[PET-OMAD-S (machine-learned potential)] Be7HgSe6Te2 (Amm2): min. optical phonon freq. at Γ (imag. as negative) = 29.56 cm^-1